Simulation summary

PBEsol gives a Cl-for-O substitution (next to 1 Al, 1 Cu and 2 In) in Cu2InAlO4 (C2/m) (12.5% Cl-doped) a lattice constant a of 11.66 Å, a cell length b of 2.976 Å, a lattice parameter c of 5.776 Å, an average nearest-neighbor distance at the 4-coordinate dopant site of 2.530 Å and a relative change in volume per atom of 5.628 %.
HSE06 gives the (010) surface plane of SnGeSi4 (Cm) (H-terminated 8.0 Å slab) a computed energy band gap of 1.9 eV.
MACE-MPA-0 (machine-learned potential) gives Al2Ga3As3Sb2 (R3m) an elastic stiffness constant C44 of 24.00 GPa, a highest Gamma-point phonon wavenumber of the calculated cell of 335.0 cm⁻¹ and a Ga5As3Sb2–Al5As3Sb2 mixing energy (R3m endmembers as reference) of -2.867 meV per atom.
HSE06 gives the (001) surface plane of B1 ScN (thickness t = 13.6 Å) an ionization potential (IP) of 4.1 eV.
PET-OMat-S (machine-learned potential) gives a neutral Ge-on-Si antisite in Ge3Si (R-3m) (under +1% of biaxial strain in the (0001) plane ({111} on the underlying cubic axes), 32-atom cell, Ge-rich) a defect formation enthalpy ΔHf of 0.0 eV.
LDA gives the (11-20) surface plane of B4N3P (P3m1) (thickness t = 6.7 Å) an EA of 4.0 eV.
PBEsol predicts that the (110) surface of inverse Heusler Mn2CoAl (F-43m) (4.0 Å film) has a net magnetization of 2.1 μ_B/atom.
GLLB-SC gives a 2D slab of Mo3Se5S a computed energy band gap of 2.0 eV.
PBEsol predicts that the (110) surface of TiTaGe2Si2 (F222) (6.3 Å film) has a γ_surf of 2.0 J m⁻².
r2SCAN predicts that HgSiN2 (P3m1) (remark: doubtful) has a N(E) within ~0.2 eV of EF of 0.067 states/eV per atom.
WC predicts that a neutral P vacancy (next to 3 Mn and 6 Ni) in MnNiP (P-62m) (supercell size: 27 atoms) has a N(E) within ~0.4 eV of EF of 0.599 states/eV per atom, a spin polarization near the Fermi level of -42.09 %, a total spin moment per cell of 24.75 Bohr magnetons and a largest local magnetic moment (spin contribution) of 3.249 Bohr magnetons.
PBE gives a neutral Ge vacancy (site 1 of 2) in SnGe2SiO8 (Cmm2) (supercell size: 24 atoms) a mean outward NN displacement Δr around the defect of 0.101 Å and a largest atomic shift in the host crystal of 0.166 Å.
PBE gives the (100) surface of Li2Sn5 (P4/mbm) (15.3 Å film) a γ_surf of 0.5 J m⁻².
SevenNet-l3i5 (machine-learned potential) gives W3Si4Ge2 (Fmm2) a ΔEf of -0.2 eV atom⁻¹.
LDA predicts that Mo3ReS8 (Pmm2) (remark: doubtful: it includes the strain energy of another functional's geometry) has a ΔEf of -0.9 eV atom⁻¹.
HSE06@PBE predicts that the (110) surface plane of CsKF2 (P4/mmm) (thickness t = 8.6 Å) has an EA of 0.7 eV.